DFT results

Compound; System; Theory; Remark; E_seg^FS of an interstitial solute from bulk Mo, solute kept at its as-cleaved position (negative = bound) [eV]
N solute at the Σ5(210)[001] STGB in bcc Mo; Γ = 1/0.89 atoms/nm²; r2SCAN meta-GGA; not checked against measurements; -2.67